Simulation summary

Calculations on Zr2RuSi2 (C2/m, No. 12) with DFT (r2SCAN) yield a real dielectric function ε1(633 nm) of 7.4 and an imaginary relative permittivity (2nk) at 633 nm of 20.
Calculations on U2PuO6 (Immm, No. 71) with r²SCAN+U yield an electron effective mass along b of 2.7 m0, an electron m* (∥ c) of 3.3 m0 and a conduction-band effective mass along a of 4.6 m0.
Calculations on LiIrPbH6 (F-43m, No. 216) with hybrid DFT (HSE06) yield a calculated minimum direct band gap of 2.80 eV, a calculated fundamental gap including spin–orbit effects of 2.76 eV and a calculated Eg^dir (with SOC) of 2.76 eV.
Calculations on MoRhPt2 (Pmm2, No. 25) with DFT (r2SCAN) yield an interband contribution to ε2 at 3 eV of 23 and an interband contribution to ε2 at 5 eV of 6.6.
With r²SCAN+rVV10, we obtain for NaInP2S6 (Fdd2, No. 43) an E_hull of 0.0 meV per atom, an atomisation energy per atom of 3.58 eV/atom and a ρ of 2.64 g/cc.
Calculations on Bi2CuSnSe5 (Cmc21, No. 36) with r²SCAN+rVV10 yield a density of states at the Fermi level of 0.28 per eV per atom.
Calculations on Ag2Au8Ge (P4/mmm, No. 123) with DFT (r2SCAN) yield an Ag 4d projected DOS at the Fermi level (states/eV per Ag atom) of 0.046, an Au 5d projected DOS at the Fermi level (states/eV per Au atom) of 0.094, a Ge 4s projected DOS at the Fermi level (states/eV per Ge atom) of 0.093 and a Ge 4p projected DOS at the Fermi level (states/eV per Ge atom) of 0.54.
Calculations on Ni6GeB2 (Immm) with DFT (r2SCAN) yield an average net Bader charge per Ni atom of 0.05 e, an average net Bader charge per Ge atom of 0.15 e and an average net Bader charge per B atom of -0.23 e.
With DFT (r2SCAN), we obtain for AgNb(AsO4)2 (P-3m1, No. 164) a m* of holes parallel to the (001) plane of 3.7 m0 and a m*h,∥c of 11 m0.
Calculations on GaPSe4 (P222, No. 16) with r²SCAN + spin-orbit coupling yield a valence-band spin-splitting energy of 0.00 meV, a valence-band spin-splitting strength αv of 0.06 eV Å, a conduction-band spin splitting of 0.00 meV and a coefficient α of the linear-in-k spin splitting in the conduction band of 0.06 eV Å.
With DFT (r2SCAN), we obtain for Y3Pt2Ge4 (C2/m, No. 12) a single-crystal elastic constant C44 of 51.8 GPa, a single-crystal elastic constant C55 of 67.4 GPa, a single-crystal elastic constant C66 of 48.1 GPa, a single-crystal elastic constant C15 of -28.3 GPa, a single-crystal elastic constant C25 of -24.4 GPa and a single-crystal elastic constant C35 of -29.6 GPa.
Calculations on Rb2CuGeCl5 (Cmc21, No. 36) with r²SCAN+rVV10 shifted to the HSE06 gap yield an a-axis refractive index at 589 nm of 1.93, a refractive index n along [010] at λ = 589 nm of 1.83 and a refractive index along the c axis at 589 nm of 1.86.
With r²SCAN+rVV10, we obtain for CsTlTiSe3 (C2/m, No. 12) a me* (DOS) of 7.9 m0, a conduction-band effective DOS at 300 K of 5.6e+20 per cm³, an energy difference between the first and second conduction bands of 0.60 eV, a valence-band hole effective mass of 2.8 m0, a hole DOS mass mdh of 7.8 m0 and a valence band effective density of states Nv at 300 K of 5.5e+20 per cm³.
With DFT (r2SCAN), we obtain for CaEu2B10O19 (C2) a closest B–O contact distance of 1.34 angstrom, a closest Eu–O contact distance of 2.21 angstrom and a closest Ca–O contact distance of 2.32 angstrom.
With r²SCAN+rVV10, we obtain for Sr3SbBr3 (Pm-3m, No. 221) a me* (DOS) of 1.2 m0, a conduction-band effective DOS at 300 K of 3.2e+19 per cm³, an energy difference between the first and second conduction bands of 0.00 eV, a valence-band hole effective mass of 0.48 m0, a hole DOS mass mdh of 1.0 m0 and a valence band effective density of states Nv at 300 K of 2.5e+19 per cm³.
Calculations on Y3Ga7Al2 (Cmmm, No. 65) with DFT (r2SCAN) yield a ρλ along the worst axis of 28.1 ×10⁻¹⁶ Ω m².